Computed values

r²SCAN+rVV10 predicts that La6TeSe2S3 (C2/m) has a bulk modulus of 77 GPa.
r²SCAN+rVV10 gives CsAuTe (Pmma) a bulk modulus of 17 GPa.